Pt3Sn(111)/ML HfSe2
functional: r2SCAN+rVV10 with HSE06 band edges
remark: this method failed a lab check: a barrier's change between two contacts, against spectra
electron barrier: 0.307 eV
hole barrier: 0.829 eV

K2O(111) (Fm-3m) contacted by Rh(111) (Fm-3m)
functional: r2SCAN+rVV10 with HSE06 band edges
remark: this method failed a lab check: a barrier's change between two metals on one substrate
electron barrier: 2.58 eV
hole barrier: 0.63 eV

Se(10-10) (P3121) contacted by Pt2Te3(0001) (R-3m)
functional: r2SCAN+rVV10 with HSE06 band edges
remark: this method failed a lab check: a barrier's change between two metals on one substrate
electron barrier: 0.81 eV
hole barrier: 0.77 eV

ZrO2(11-1) (P21/c) contacted by PtCoO2(01-12) (R-3m)
functional: r2SCAN+rVV10 with HSE06 band edges
remark: this method failed a lab check: a barrier's change between two metals on one substrate
electron barrier: 2.12 eV
hole barrier: 3.09 eV